Simulation summary

Within r2SCAN meta-GGA, an In atom (bonded to 6 O; 3.33 Å from the defect) at an O vacancy holding one H (charge +1; as H on metal; the missing O was bonded to 2 In and 1 Ga; nearest metals Ga at 1.9 Å, In at 2.1 Å, In at 2.7 Å, In at 3.5 Å and In at 3.6 Å) in amorphous-phase InGaZnO4 (remark: not checked against measurements; a learned potential made the glass; without the cell's charged background, about 0.2 eV higher per unit of positive charge; with the core hole its sign may differ) is found to have an initial-state ΔBE(In 1s) vs. the In mean in the defect-free film of 0.21 eV and an In 1s BE shift (initial state only, same atom, defective minus pristine) of -0.02 eV.